First-principles data

DFT (r2SCAN) predicts that Ba4SiGeTe8 (Pm, #6) has a ρ of 5.137 g/cm³, a mean distance to the closest neighbouring atom of 2.821 Å, a length of lattice vector a of 7.684 Å, a length of lattice vector b of 7.691 Å, a c-axis length of 9.630 Å and a conventional-cell β of 108.4 °.
DFT-PBEsol predicts that Li3NaH4Se4 (P2, #3) has a ρ of 2.644 g/cm³, a mean distance to the closest neighbouring atom of 1.878 Å, a length of lattice vector a of 5.906 Å, a length of lattice vector b of 5.838 Å, a c-axis length of 6.666 Å and a conventional-cell β of 96.35 °.
DFT-PBEsol predicts that SnInAg8Au2 (P-1, #2) has a ρ of 11.78 g/cm³, a mean distance to the closest neighbouring atom of 2.859 Å, a length of lattice vector a of 5.077 Å, a length of lattice vector b of 6.435 Å, a c-axis length of 7.122 Å and an average distance from In to its 12 nearest neighbors of 2.918 Å.
DFT (r2SCAN) predicts that Ga3In4BSb8 (P3m1, #156) has a ρ of 5.630 g/cm³, a mean distance to the closest neighbouring atom of 2.598 Å, a length of lattice vector a of 8.787 Å, a c-axis length of 7.294 Å, an average distance from B to its 4 nearest neighbors of 2.397 Å and an average distance from Ga to its 4 nearest neighbors of 2.719 Å.
DFT (r2SCAN) gives Ga5InPt2Zr8 (I4/mmm, #139) a ρ of 8.687 g/cm³, a length of lattice vector a of 4.314 Å, a c-axis length of 32.52 Å, an average distance from In to its 12 nearest neighbors of 3.068 Å and an average distance from Ga to its 12 nearest neighbors of 2.994 Å.
hybrid DFT (HSE06) predicts that Ag2Cu2AlInGa2Se4Te4 (C2) has a ρ of 5.553 g/cm³, a mean distance to the closest neighbouring atom of 2.531 Å, a length of lattice vector a of 8.601 Å, a length of lattice vector b of 11.82 Å, a c-axis length of 8.533 Å and a conventional-cell β of 90.86 °.
DFT (r2SCAN) gives Co2Fe3Mn9Ge2 (Pm, #6) (remark: doubtful) a ρ of 7.852 g/cm³, a mean distance to the closest neighbouring atom of 2.465 Å, a length of lattice vector a of 7.115 Å, a length of lattice vector b of 4.101 Å, a c-axis length of 7.118 Å and a conventional-cell β of 109.6 °.
DFT (r2SCAN) gives Hg3Pb3SeTe4S (Cm, #8) a ρ of 7.423 g/cm³, a mean distance to the closest neighbouring atom of 2.790 Å, a length of lattice vector a of 16.25 Å, a length of lattice vector b of 4.567 Å, a c-axis length of 11.41 Å and a conventional-cell β of 103.0 °.
DFT (r2SCAN) predicts that Cu5PtNi5W (Cm, #8) has a ρ of 11.67 g/cm³, a mean distance to the closest neighbouring atom of 2.482 Å, a length of lattice vector a of 11.04 Å, a length of lattice vector b of 3.669 Å, a c-axis length of 6.955 Å and a conventional-cell β of 90.33 °.
r²SCAN+rVV10 gives MoBrCl3 (C2/m, #12) a ρ of 3.880 g/cm³, a mean distance to the closest neighbouring atom of 2.376 Å, a length of lattice vector a of 11.96 Å, a length of lattice vector b of 6.633 Å, a c-axis length of 8.021 Å and a conventional-cell β of 130.6 °.
DFT (r2SCAN) gives Ga2TiHf3Si4 (Cm, #8) a ρ of 8.510 g/cm³, a mean distance to the closest neighbouring atom of 2.537 Å, a length of lattice vector a of 8.452 Å, a length of lattice vector b of 5.745 Å, a c-axis length of 7.487 Å and a conventional-cell β of 116.3 °.
DFT (r2SCAN) predicts that Al6AuLa (P4/mmm, #123) has a ρ of 5.163 g/cm³, a mean distance to the closest neighbouring atom of 2.684 Å, a length of lattice vector a of 4.392 Å, a c-axis length of 8.298 Å and an average distance from Al to its 5 nearest neighbors of 2.654 Å.
DFT (r2SCAN) gives InZrHfMg (Pmmm, #47) a ρ of 7.883 g/cm³, a mean distance to the closest neighbouring atom of 3.102 Å, an average distance from Zr to its 12 nearest neighbors of 3.123 Å and an average distance from Hf to its 12 nearest neighbors of 3.123 Å.
r²SCAN+rVV10 predicts that Al5BN6 (P-62m, #189) has a ρ of 2.695 g/cm³, a mean distance to the closest neighbouring atom of 1.685 Å, a length of lattice vector a of 5.237 Å, a c-axis length of 5.960 Å, an average distance from B to its 3 nearest neighbors of 1.515 Å and an average distance from Al to its 3 nearest neighbors of 1.796 Å.
DFT (r2SCAN) predicts that Be2GeSiAs2P2 (P1, #1) has a ρ of 3.775 g/cm³, a mean distance to the closest neighbouring atom of 2.224 Å, a length of lattice vector a of 5.260 Å, a length of lattice vector b of 5.261 Å, a c-axis length of 6.430 Å and an average distance from P to its 4 nearest neighbors of 2.237 Å.
DFT-PBEsol predicts that Zn8Mg2Se2TeS7 (Pm, #6) has a ρ of 4.219 g/cm³, a mean distance to the closest neighbouring atom of 2.362 Å, a length of lattice vector a of 6.780 Å, a length of lattice vector b of 3.926 Å, a c-axis length of 16.15 Å and a conventional-cell β of 97.90 °.